Simulation summary

Compound & Method & Result \\
\hline
Pnma ZrPtGe(001) on P63mc InN(10-10) & r2SCAN+rVV10 & shortest nearest-neighbor distance across the interface 1.97 Å; interfacial dipole energy 0.01 eV \\
LaB$_6$ (111) on top of Si (111) & r2SCAN+rVV10 & shortest nearest-neighbor distance across the interface 2.11 Å \\
PtAl (110) on top of BiSe$_2$ (100) & r2SCAN+rVV10 & shortest nearest-neighbor distance across the interface 2.43 Å; interfacial dipole energy -0.12 eV \\
Ru (0001) on top of InSe (0001) [P-6m2] & r2SCAN+rVV10 & shortest nearest-neighbor distance across the interface 2.49 Å; interfacial dipole energy 0.61 eV \\
ZrB$_{12}$ (110) on top of rhombohedral LaAlO$_3$ (11-20) & r2SCAN+rVV10 & shortest nearest-neighbor distance across the interface 1.44 Å; interfacial dipole energy 1.49 eV \\
Lu$_2$O$_3$ (100) on top of La$_2$Sn$_2$O$_7$ (100) & r2SCAN+rVV10 & shortest nearest-neighbor distance across the interface 1.98 Å \\
hexagonal C (0001) on top of Cu$_2$GeSe$_3$ (010) & r2SCAN+rVV10 & shortest nearest-neighbor distance across the interface 3.37 Å; interfacial dipole energy -0.27 eV \\
V (100) on top of Ag$_2$GeS$_3$ (110) & r2SCAN+rVV10 & shortest nearest-neighbor distance across the interface 2.27 Å; interfacial dipole energy -0.96 eV \\
Cr$_2$AlC (0001) on top of As$_2$Te$_3$ (001) & r2SCAN+rVV10 & shortest nearest-neighbor distance across the interface 2.33 Å; interfacial dipole energy 0.64 eV \\
Pmn21 Cu2MgSiS4(010) on Cmcm CaPtO3(010) & r2SCAN+rVV10 & shortest nearest-neighbor distance across the interface 2.05 Å \\
Sr$_2$Nb$_5$O$_9$ (001) on top of Rh$_2$S$_3$ (100) & r2SCAN+rVV10 & shortest nearest-neighbor distance across the interface 2.61 Å; interfacial dipole energy -3.61 eV \\
Nb (110) on top of MgAl$_2$O$_4$ (110) & r2SCAN+rVV10 & shortest nearest-neighbor distance across the interface 2.20 Å; interfacial dipole energy 1.52 eV \\
Ta (110) on top of rhombohedral BaTiO$_3$ (11-20) & r2SCAN+rVV10 & shortest nearest-neighbor distance across the interface 2.08 Å; interfacial dipole energy 1.39 eV \\
Cr (110) on top of IrP$_3$ (110) & r2SCAN+rVV10 & shortest nearest-neighbor distance across the interface 2.22 Å; interfacial dipole energy 0.85 eV \\
I4/mcm Ta2Ni(101) on F-43m BN(110) & r2SCAN+rVV10 & shortest nearest-neighbor distance across the interface 2.04 Å; interfacial dipole energy -0.76 eV \\
SrAg$_5$ (0001) on top of NiSi$_3$P$_4$ (101) & r2SCAN+rVV10 & shortest nearest-neighbor distance across the interface 2.46 Å; interfacial dipole energy -1.90 eV \\